We ran LDA on ZrCo6Ge3Si3 in P-6m2 (+1.6% uniaxial strain along [1-100]) and found that its volume is 12.0 A^3/atom.

When potarite (PdHg) in P4/mmm is calculated with PBE, the bulk elastic modulus is 115 GPa.